First-principles data

Calculations on an Al atom (in C6H14AlO2; bonded to 2 O, and to 3 O of the surface) of the adsorbed product of the step O-H* + Al(OiPr)3 → O-Al(OiPr)2* + iPrOH on hydroxylated α-Al2O3(0001) (15.3 bridging OH/nm²) (surface concentration Γ = 0.73 nm⁻²) with r²SCAN on r²SCAN+rVV10 geometries (remark: the product may have lower forms) yield a ground-state Bader charge of Al of 2.50 e, a Bader charge on Al in the core-hole state, including the charge of the hole of 2.94 e and a gain in QTAIM electron population of the adsorbate due to the core hole (exaggerates the charge transfer) of 0.31.
With HSE06//r²SCAN+rVV10, we obtain for GaN(0001) with 75% of the surface Ga atoms terminated by NH2 and 25% by NH3, after adsorption of 7.6 HCl/nm² (1.05 nm² surface cell) (remark: a rebuilt layer, which a real surface needn't reach; the polar slab has an unscreened field) a vacuum level shift relative to the unmodified surface, referenced to the electrostatic potential deep in the slab of 0.56 eV.
With PBEsol on r²SCAN geometries, we obtain for an excess Li atom in non-crystalline Ta39Al14N47 (relaxation started from the biggest holes in the network, averaged over sites) (remark: not checked against measurements; a learned potential made the glass) a heat of solution relative to bulk Li of -0.43 eV.
With ωB97M-V//ωB97X-D3(BJ), we obtain for the gas-phase dissociation BCpMe2⁻ → BCpMe⁻ + CH3 (remark: not checked against measurements) a fragmentation energy at 0 K of 3.01 eV.
With DFT-r2SCAN, we obtain for a Zn atom (with a share of the trapped electrons; neighbours O at 1.96, 2.01 and 2.01 Å; nearest metal Zn at 2.80 Å; 1.48 Å from the defect) at an O vacancy (charge 0; the missing O was bonded to 1 In and 3 Zn; nearest metals Zn at 1.5 Å, Zn at 1.5 Å, In at 2.1 Å, Zn at 2.5 Å and Zn at 3.0 Å) in a-In-Zn-O (cation ratio In:Zn = 1:3) (remark: a learned potential made the glass; it may ionize in a larger cell) an excess s-electron population in the atomic sphere over that of the same atom in the absence of the defect of 0.04.
With LAK on r²SCAN geometries, we obtain for a Zn atom (bonded to 4 O; 3.25 Å from the defect) at an O vacancy holding two H (charge 0; as two H on metals; the missing O was bonded to 2 In and 2 Zn; nearest metals In at 2.2 Å, In at 2.2 Å, Zn at 2.4 Å, Zn at 3.1 Å and Zn at 3.1 Å) in amorphous InGaZnO_x (In/Ga/Zn molar ratio 2/1/3) (remark: such values missed their lab check; a learned potential made the glass) a C_Q (e²qQ/h) of ⁶⁷Zn of 30.6 MHz.
With rev-vdW-DF2, we obtain for dissociation of adsorbed Ni(CH2CHCH2)2 into Ni(CH2CHCH2)(CH2CHCH)* and H* on Si-terminated NiSi2(111) bearing 5.2 CH3 per nm² (surface cell area 1.15 nm²) (remark: this method missed its lab check on clean surfaces' barriers) an activation energy from the adsorbed reactant of 1.36 eV, an E_TS − E(gas-phase reactant) of -0.26 eV and a transition-state destabilisation relative to the clean surface, both energies referenced to the gas (positive = less stable) of 1.29 eV.
Calculations on an extra Ni atom in ordinary-density amorphous SiO2 built by bond switching (charge state q = +1, arithmetic mean over cells) with DD-PBE0 on r²SCAN geometries (remark: not checked against measurements; the glass is a bond-switching model) yield a barrier to diffuse 10 Å from its lowest-energy site of 0.84 eV.